{"formula": "CoCp2 adsorbed on hydroxylated monoclinic HfO2(-111), with 2.3 terminal OH and 2.3 bridging OH per nm²", "case": "coverage 0.76 per nm², intact", "xc": "ωB97M-V//r2SCAN+rVV10", "remark": "not checked against measurements", "E_slab+ads − E_slab − E_ads,free [eV]": -0.96}
{"formula": "N₂O adsorbed on a freestanding MoS₂ monolayer with one S vacancy per 16 top-layer S sites", "case": "coverage 0.72 per nm², intact", "xc": "ωB97M-V//r2SCAN+rVV10", "remark": "not checked against measurements; at best metastable, as a reacted form is lower in r2SCAN+rVV10", "E_slab+ads − E_slab − E_ads,free [eV]": -2.32}
{"formula": "H₂O₂/anatase-TiO₂(101), clean surface", "case": "coverage 0.86 per nm², intact", "xc": "RPBE-D3//r2SCAN+rVV10", "E_slab+ads − E_slab − E_ads,free [eV]": -0.85}
{"formula": "SiH₃F adsorbed on tetragonal MoSi₂(110) with mixed Mo/Si termination", "xc": "rev-vdW-DF2", "remark": "this method missed its lab check", "chemisorption or physisorption energy (negative if bound) [eV]": -1.35, "E_f [HF(g)/SiH₄(g)/H₂(g) reference] [eV]": -2.45}